Crystal; Symmetry; Case; Functional; Remark; Result
CSi; F-43m; oxygen replacing carbon at the silicon core of the Lomer edge dislocation, Burgers vector 1/2⟨110⟩, line along ⟨110⟩, glide plane (001), core structure: 5/7 ring, one defect per 12.3 Å of line; DFT (r2SCAN); the crystal between the cell's cores is strongly sheared; "shortest interatomic distance from O in the bulk crystal (charge state +2) 2.00 Å; Löwdin atomic charge on O in the bulk (q = +2) -0.68 e"
InP; F-43m; O on P's site at the perfect screw dislocation, Burgers vector 1/2⟨110⟩, line along ⟨110⟩, core structure: glide set, reconstructed with a double period, one defect per 16.7 Å of line; DFT (r2SCAN); -; "shortest interatomic distance from O in the bulk crystal (charge state +1) 2.35 Å; Löwdin atomic charge on O in the bulk (q = +1) -0.72 e"
GaSb; F-43m; O interstitial at the Ga-core 90° Shockley partial dislocation, Burgers vector 1/6⟨112⟩, line along ⟨110⟩, glide plane (111), core structure: glide set, with the double-period reconstruction, one defect per 17.3 Å of line; DFT (r2SCAN); -; "shortest interatomic distance from O in the bulk crystal (charge state 0) 1.81 Å; Löwdin atomic charge on O in the bulk (q = 0) -0.79 e; relaxation volume in the bulk, charge state 0 14.4 Å^3"
AlAs; F-43m; O_As at the As core of the 30° Shockley partial dislocation, Burgers vector 1/6⟨112⟩, line along ⟨110⟩, glide plane (111), core structure: glide set, with its core atoms paired along the line, one defect per 16.1 Å of line; DFT (r2SCAN); -; "shortest interatomic distance from O in the bulk crystal (charge state +1) 1.93 Å; Löwdin atomic charge on O in the bulk (q = +1) -0.80 e"